1. triclinic AsFSe5 in P1: BEEF-vdW (remark: doubtful: it relaxed to a cell whose proportions differ from the given one's by over 8%) electron effective mass m* 0.89 m_0